r2SCAN-D4/SMD//B3LYP-D4 with no outer waters run on the aqueous conversion of [Bi(C6H5N3)(H2O)8]³⁺ (tricapped trigonal prismatic, singlet, ligand bound by 1 ring N, protonated at ring N) to [Bi(C6H5N3)(H2O)6]³⁺ (capped trigonal prismatic, singlet, ligand bound by 1 ring N, protonated at ring N), balanced by liquid water; ligand, in any protonation state: benzotriazole (remark: not checked against measurements) finished: standard Gibbs energy change at 25 °C = 8.4 kJ/mol
r2SCAN-D4/SMD//B3LYP-D4 with no outer waters run on aqueous conversion of [Ti(SO4)(H2O)5]²⁺ (pentagonal bipyramidal, singlet, ligand bound by 2 sulfuryl O) to [Ti(HSO4)(OH)(H2O)5]²⁺ (pentagonal bipyramidal, singlet, ligand bound by 1 sulfuryl O, protonated at sulfuryl O), balanced by liquid water; ligand, in any protonation state: sulfate (remark: not checked against measurements) finished: standard Gibbs energy change at 25 °C = 25.8 kJ/mol